Computed values

formula	symmetry	system	method	remark	result
beta-Si₃N₄	-	Cr_Si defect, charge -2, spin 2, about Cs symmetry, nucleus: N with 2 Si at 1.66 Å and 1 Cr at 1.96 Å, 1.96 Å from the atom with the most spin	DD-PBE0 on HSE06 geometries	the sign means little, as η is near 1	quadrupole coupling eQVzz/h of ¹⁴N -1.42 MHz
wurtzite GaN	P63mc	vacancy of Ga next to a vacancy of N, charge +2, spin 1, about Cs symmetry, nucleus: N with 4 Ga at 1.94 to 1.95 Å, 3.0 Å from the atom with the most spin, mean of 2 alike	r²SCAN on HSE06 geometries	-	quadrupole coupling eQVzz/h of ¹⁴N -0.08 MHz; net spin on the atom (in its Voronoi cell) 0.039 electrons
wurtzite AlN	P63mc	interstitial C, charge +3, spin 1/2, about C3v symmetry, nucleus: N with 4 Al at 1.85 to 1.92 Å, 4.54 Å from the atom with the most spin, mean of 3 alike	r²SCAN on HSE06 geometries	this charge is never the stable one; a lower, rearranged state exists	quadrupole coupling eQVzz/h of ¹⁴N 0.42 MHz; net spin on the atom (in its Voronoi cell) 0.009 electrons
Si₂N₂O	Cmc2₁, orthorhombic	P_Si defect, charge 0, spin 1/2, about C1 symmetry, nucleus: N with 2 Si at 1.71 Å and 1 P at 1.81 Å, 1.81 Å from the atom with the most spin	r²SCAN on HSE06 geometries	this charge is never the stable one	quadrupole coupling eQVzz/h of ¹⁴N -2.44 MHz; net spin on the atom (in its Voronoi cell) 0.207 electrons
monoclinic ZrO2	P21/c	N on O's site next to interstitial H, charge +1, spin 1/2, on the O site with 3 Zr at a mean 2.09 Å, about C1 symmetry, nucleus: N with 1 H at 1.03 Å and 3 Zr at 2.21 to 2.37 Å, part of the defect and with the most spin	r²SCAN on HSE06 geometries	this charge is never the stable one	quadrupole coupling eQVzz/h of ¹⁴N 4.55 MHz; net spin on the atom (in its Voronoi cell) 0.721 electrons
h-BN	P63/mmc	vacancy of N, at the measured lattice, charge 0, spin 1/2, about Cs symmetry, nucleus: N with 3 B at 1.44 to 1.46 Å, 1.44 Å from the atom with the most spin, mean of 2 alike	r²SCAN on HSE06 geometries	-	quadrupole coupling eQVzz/h of ¹⁴N 0.57 MHz; net spin on the atom (in its Voronoi cell) 0.008 electrons